[r2SCAN] IrSi (space group Pnma), Ir-Si divacancy (remark: this method missed its lab check on diffusion in compounds; the perfect crystal would probably distort at 0 K; a lower path may exist; the crystal distorts easily, so it may depend on the cell; may not be converged with the cell's size): sum of defect formation energy and migration barrier along a, stoichiometric crystal at 300 °C = 5.15 eV, activation energy for diffusion along b (formation + migration), stoichiometric crystal at 300 °C = 4.71 eV, Q∥c (formation plus migration), stoichiometric crystal at 300 °C = 5.15 eV